First-principles data

Q: What does r²SCAN give for tetragonal MoSi2(110) ∥ Ti(0001) coincidence interface with P on an Si site (area per solute 0.71 nm², surface cell ratio 4:9, relative rotation 0.1°, residual Ti strain 2.8% / 2.5%) (remark: this method missed its lab check; an idealized interface, with no sites tried inside the Ti; a lower structure may exist; a lower, rearranged form isn't counted; the conductor would break within itself first)?
A: The ΔW_sep per solute atom (Rice-Wang), solute on the Ti fracture surface, negative for embrittlement is -0.49 eV and the ΔW_sep (solute on the Ti fracture surface) is -0.11 J/m^2.

Q: What does LAK on r2SCAN geometries give for an In atom (bonded to 6 O; 3.35 Å from the defect) at interstitial H (charge -1; as a hydroxyl; nearest metals Zn at 2.4 Å, Zn at 2.5 Å, Zn at 2.6 Å, Zn at 2.8 Å and In at 3.3 Å) in amorphous In-Zn oxide (In:Zn = 1:1) (remark: such values missed their lab check, which had only other elements; a learned potential made the glass; it may ionize in a larger cell; metals trap two of the electrons, and in HSE06 such forms are almost never as stable as charge +1)?
A: The C_Q(¹¹⁵In) is -177 MHz.

Task: estimate the r²SCAN result for a freestanding 1.91-nm-thick (110)-oriented thin film of AlOs (Pm-3m, No. 221) (9-layer slab at 300 K, current in the [001] direction, from site projections within atomic spheres).
Answer: fraction of the ballistic conductance carried by layer 1 from the top (Al/Os) 13.6 %, fraction of the ballistic conductance carried by layer 2 from the top (Al/Os) 11.7 %, fraction of the ballistic conductance carried by layer 3 from the top (Al/Os) 9.0 %, fraction of the ballistic conductance carried by layer 4 from the top (Al/Os) 10.2 % and fraction of the ballistic conductance carried by layer 5 from the top (Al/Os) 11.0 %

Q: What does r2SCAN+rVV10 give for the band of the C-C stretch of CH3 bonded to C (mixed with the skeletal bend at C bonded to three C and Hf; 2 modes per cell) at the reacting site after the step O-H* + Hf(MeCp)2Me(OMe) → O-Hf(MeCp)2Me* + MeOH on α-cristobalite SiO2(101) with 4.9 single silanols per nm² (1.6 nm² cell) (remark: such values missed their lab check in r2SCAN+rVV10; the product may have lower forms)?
A: The intensity-weighted band centre (harmonic) is 643 cm⁻¹ and the harmonic frequency of the deuterated isotopologue (D replacing H) is 585 cm⁻¹.

Q: What does B3LYP-D4/C-PCM with no outer waters give for aqueous [TeF5(OH)]²⁻ (distorted octahedral, singlet)?
A: The bond length r(O-H) at the H bearing the most positive charge is 0.974 Å, the ZPE is 51.4 kJ/mol and the CN(Te) is 6.

Q: What does LAK on r2SCAN geometries give for diamond-structure Si (Fd-3m) in which Mn replaces 1.56% of the atoms (N_Mn = 7.7×10²⁰ cm⁻³) (neutral dopant in a -43m configuration, repeated periodically, cell clamped at the dopant-free r2SCAN lattice, SO coupling ignored) (remark: not checked against measurements; the valence band edge is ill-defined)?
A: The calculated average energy above EV of the second-lowest majority-spin defect band in the gap is 0.59 eV, the calculated onset of the second-lowest majority-spin impurity band in the band gap above the VBM is 0.46 eV, the calculated second-lowest majority-spin in-gap impurity band, top above E_VBM is 0.81 eV, the fractional occupancy of the second-lowest impurity band in the band gap, majority spin is 6 %, the share on Mn of the second-lowest majority-spin impurity band in the gap is 29 % and the weight of the second-lowest majority-spin in-gap impurity band on the atoms neighboring Mn is 28 %.

Task: estimate the r2SCAN molecular dynamics result for one impact of a neutral 50 eV Ar atom on hydroxylated (0001) surface of α-Al2O3, with 15.3 nm⁻² bridging OH (impinging normally, impact parameters 1.44 Å (H, 0.8 Å above the top) and 0.95 Å (O, at the top), slab 0 K, depth below the host's uppermost atom, negative if above) (remark: the total energy wasn't well conserved; one trajectory, not a mean).
Answer: potential energy gain after 0.8 fs -0.03 eV, potential energy gain after 5 fs 0.03 eV, potential energy gain after 9.2 fs 0.88 eV, potential energy gain after 13.4 fs 5.21 eV, potential energy gain after 17.8 fs 12.49 eV and potential energy gain after 18.7 fs 13.19 eV

Task: estimate the HISS result for an O vacancy with added H and Cl near the interface of Si4O5N2 on Si(001) (0.3 angstroms inside the Si4O5N2 (amorphous) from interface 1) (remark: one site in one model; its depth differs with its charge; not checked against measurements).
Answer: passivation reaction energy (negative if exothermic) exchanging atoms with H2 molecules and Cl2 molecules at a Fermi level at mid-gap of Si -1.88 eV and passivation reaction energy (negative if exothermic) from HCl (Fermi level at mid-gap of Si) -0.86 eV

Task: estimate the PW6B95-D3(BJ)//ωB97X-D3(BJ) result for the gas-phase silylation Ni(tmeda)Cl2 + SiH4 → Ni(tmeda)(SiH3)Cl + HCl (tmeda: tetramethylethylenediamine) (remark: not checked against measurements).
Answer: activation enthalpy at 298 K relative to the separated reactants on the singlet surface 138.8 kJ/mol

Q: What does r2SCAN+rVV10 on rev-vdW-DF2 geometries give for an ordered monolayer of the thiol C6H5F9S (R-SH → RS* + H*, R = 1H,1H,2H,2H-perfluorohexyl, H* on a surface anion) on HfO2(001) (monoclinic, clean surface) (2-molecule cell, 2.53 molecules/nm²) (remark: not checked against measurements; the surface may rebuild to a lower form)?
A: The reaction energy per molecule relative to the uncoated surface and gas-phase molecules (negative = favorable) is -2.43 eV.

Q: What does r²SCAN give for NbN (Fm-3m, No. 225) (stretched along [211], otherwise unconstrained) (remark: in r2SCAN the structure is unstable, or nearly so, even before it's strained)?
A: The initial modulus of elasticity is 224 GPa.

Q: What does RPBE//rev-vdW-DF2 give for the elementary step Si2H6* → H* + SiH3SiH2* on an Si-terminated MnP-type RhSi(011) slab (lattice setting b < a < c) carrying 12.6 preadsorbed Si per nm² (periodic surface cell of 1.58 square nanometres) (remark: not checked against measurements; the search may have missed a lower arrangement of the layer)?
A: The reaction energy with each species adsorbed separately is -0.78 eV.

Task: estimate the r²SCAN result for an extra Mn atom in amorphous Al2O3 (charge +3, mean over cells' lowest sites) (remark: a learned potential made the glass).
Answer: atoms-in-molecules (AIM) charge on Mn 1.77 e and total magnetic moment 4 μB

Q: What does r²SCAN give for an interstitial O atom near the interface of a SiO2 layer on Si(111) (0.7 Å within the Si at interface 2, 2 Si bonding partners in the 0 state and 2 Si in the -2 state, EF = VBM(Si), O2 molecule as reference) (remark: one site in one model; its rebonding leaves an atom further out short of a bond; its depth differs with its charge; not checked against measurements)?
A: The E_f (q = -1) is -0.51 eV and the E_f (q = -2) is 0.58 eV.

Q: What does HSE06 give for Mn on Ga's site next to O on N's site in wurtzite GaN (P63mc) (charge +1, spin 2, about Cs symmetry, nucleus: Ga with 4 N at 1.94 to 1.97 Å, 3.18 Å from the atom with the most spin, mean of 2 alike) (remark: the isotropic part lacks core polarization)?
A: The isotropic hf interaction constant a of ⁶⁹Ga is 16.8 MHz and the anisotropic part (A∥ − a_iso)/2 of the ⁶⁹Ga hyperfine interaction is 1.21 MHz.

Q: What does transition-state theory with Eckart tunneling on CCSD(T)//ωB97X-D3(BJ) give for the gas-phase oxidative addition of SiHCl3 to Pt(CH3)2 to form PtH(SiCl3)(CH3)2 (remark: the same calculation in ωB97M-V missed its lab check on rates; in ωB97M-V at 300 °C it's limited by collisions, so only an upper bound; overstated, as the saddle lies below the reactants; may be far slower at low pressure; its basis overbinds saddles with such heavy atoms, so the barrier is probably too low)?
A: The log10(k∞/cm³ molecule⁻¹ s⁻¹) at 100 °C is -9.6, the log10(k∞/cm³ molecule⁻¹ s⁻¹) at 200 °C is -9.6, the log10(k∞/cm³ molecule⁻¹ s⁻¹) at 300 °C is -9.5 and the log10(k∞/cm³ molecule⁻¹ s⁻¹) at 400 °C is -9.5.

Q: What does TASK give for an O vacancy near the interface of Al2O3 on Si(001) (5.3 Å into the amorphous Al2O3 from interface 2, the lower (001) face of Si against Al2O3, at a site bonded to 3 Al) (remark: one site in one model; includes a wider rearrangement of the stack; not converged with the cell's size; a lower structure may be missing; the same calculation in HSE06 missed its lab check)?
A: The Hubbard U of the defect level, U_eff, with q = +1 as the middle charge state is -1.32 eV.

Q: What does r2SCAN+rVV10 give for Hf0.5Zr0.5O2:Ti (12.5 cat%) in the monoclinic P21/c phase (polar-phase (111) in-plane lattice, ε∥ = 0%, this phase in its lowest-energy epitaxial orientation, single quasirandom Hf14Zr14Ti4O64 supercell) (remark: the monoclinic phase is strongly distorted)?
A: The mean O bond length is 2.096 Å.

Q: What does LAK on r2SCAN geometries give for a Ga atom (bonded to 5 O; 3.97 Å from the defect) at interstitial H (charge -1; as a hydroxyl; nearest metals Ga at 2.5 Å, Zn at 2.5 Å, Ga at 2.5 Å, Ga at 2.5 Å and Ga at 2.7 Å) in a-InGaZnO (In:Ga:Zn = 1:4:1) (remark: such values missed their lab check; a learned potential made the glass; metals trap two of the electrons, and in HSE06 such forms are almost never as stable as charge +1; includes a lasting rearrangement of the glass)?
A: The C_Q(⁷¹Ga) is 16.6 MHz.

Q: What does rev-vdW-DF2 give for the reaction CCCHCHCO* → CCHCHCC* + O* on Ir(100) (remark: not checked against measurements)?
A: The reaction energy with each species adsorbed separately is 0.25 eV.

Q: What does r2SCAN on HSE06 geometries give for Mg on Si's site in 3C-SiC (F-43m) (3C polytype, charge -1, spin 1/2, about C3v symmetry)?
A: The total net spin on carbon atoms is 0.93 electrons, the total net spin on magnesium atoms is 0.05 electrons and the total net spin on silicon atoms is 0.02 electrons.

Q: What does r²SCAN give for Nb (Im-3m, No. 229) ((110)[1-10] shear loading, all other σij = 0) (remark: past the first instability in r2SCAN)?
A: The min. phonon freq. (7% shear strain, small-supercell q-points, excl. Γ acoustic modes, imaginary if < 0) is 2.40 THz, the min. phonon freq. (14% shear strain, small-supercell q-points, excl. Γ acoustic modes, imaginary if < 0) is 2.00 THz and the min. phonon freq. (19.2% shear strain, small-supercell q-points, excl. Γ acoustic modes, imaginary if < 0) is 1.16 THz.

Task: estimate the harmonic transition-state theory on optB88-vdW//rev-vdW-DF2 result for the reaction MoH2Cp2* + O* → MoH2(Cp)* + cyclo[CH(O)CHCHCHCH]* on Mo(321) precovered with 10.8 O per nm² (periodic surface cell of 1.67 square nanometres) (remark: the same calculation in rev-vdW-DF2 missed its lab check on clean surfaces' barriers; an adsorbate's ring lies on the surface, and has nearly left its metal; an adsorbed state may be short-lived; it may split as it lands; the barrier may be far too high, as the path may not begin at the reactant's lowest pose; the layer rearranges into a higher form than its reference, and a lower one may exist; the barrier may be too low, as DFT didn't follow the whole path; DFT didn't follow the whole path; may be too fast, as any rise to the separated fragments isn't counted).
Answer: lg(kf/s⁻¹) at 200 °C, site-normalised, unit coverages -17.8, lg(kf/s⁻¹) at 300 °C, site-normalised, unit coverages -12.5 and lg(kf/s⁻¹) at 400 °C, site-normalised, unit coverages -8.8

Q: What does rev-vdW-DF2 give for SiH3CH3 adsorbed on Si-terminated IrSi(011) (axes b < a < c) precovered with 8.9 CH3 per nm² (periodic surface cell of 1.57 square nanometres) (remark: this method missed its lab check on clean surfaces; the layer rearranges into a lower form than its reference; it may split as it lands)?
A: The coverage-induced change in adsorption energy from the clean surface (positive if weaker) is 0.13 eV.